Simulation summary

compound; symmetry; case; method; ΔEf [eV/atom]
SrLaV2O6; Fm-3m; -; r²SCAN; -3.2
NaMn2O4; C2/m; -; r2SCAN+U; -1.9
Zr3V2Sn3C; P63/mcm; -; r²SCAN; -0.6
LiAgS; Cmme; -; r²SCAN; -0.8
Rb2Zr2O5; P-6m2; -; r²SCAN; -3.0
CaGaSn; P63/mmc; -; r2SCAN+rVV10; -0.6
TlAgS2; Pna21; -; r2SCAN+rVV10; -0.2
C3N4; I-42m; -; GGA-PBE; 0.6
LaLu4S5; I4/mmm; no spin; r²SCAN; -2.1
Lu2MnPt2; Immm; -; GGA-PBEsol; -0.8
L12 NbZn3; -; -; r²SCAN; -0.2
Rh3TlPb2; P6/mmm; -; r²SCAN; -0.1
Li2SrCu2N2; I41/amd; -; r²SCAN; -0.4
NaMnHS; Cc; -; r2SCAN+rVV10; -0.7
PaN2; P1; -; r²SCAN; -1.6
RbBiMgPdO6; P312; -; r2SCAN+rVV10; -1.4
RbNdTe2; R-3m; -; r²SCAN; -1.7
Na2VO2; P-3m1; -; r²SCAN; -1.8
Ba2Mg(CO3)2(C2O4); P-1; -; PBE0; -2.1
NbNS; R-3m; -; r2SCAN+rVV10; -1.2
LaAuSe2; Pa-3; -; r2SCAN+rVV10; -1.4
Na3AgCu2O6; Pmmm; -; r2SCAN+rVV10; -1.0
BeSiAsP; Cc; -; r²SCAN; -0.4
KNaBi2Ti4O12; Amm2; -; r²SCAN; -2.6
Ta4C2N; P-3m1; no spin; r²SCAN; -0.8
CeGd2NpO6; Pm; -; r²SCAN; -3.6
Sm2Ni3Zn; R-3m; -; GGA-PBE; -0.3
LiMnC; F-43m; -; r²SCAN; 0.2
Co3CrI8; Cc; -; r2SCAN+U+rVV10; -0.3
ThMnSiO; P4/nmm; -; r²SCAN; -1.9
GdCrNiB6; Imm2; -; r²SCAN; -0.5
RbMn3AlO8; R-3m; -; r2SCAN+rVV10; -2.3